| compound | system | functional | mean interatomic distance from O to its bonded neighbors [Å] |
|---|---|---|---|
| Ge-doped tetragonal Hf₀.₂₅Zr₀.₇₅O₂ (P42/nmc) with 3.12% of the cation sites substituted | stress-free, one quasi-random Zr24Hf7GeO64 cell | r2SCAN+rVV10 | 2.126 |